monoclinic Sn5Ge4Si3 [Cm, #8], neutral Si_Sn (next to 1 Ge, 1 Si and 2 Sn), 36-atom cell, from the pure elements
functional: r²SCAN+SOC
remark: doubtful: it includes the strain energy of another functional's geometry
formation energy: -0.33 eV